TiTa3Co7Cu (P3m1) by PBEsol → cell length a 4.721 angstrom, c-axis length 7.589 angstrom, ρ_calc 12.09 g/cm^3, nearest-neighbor distance averaged over all atoms 2.462 angstrom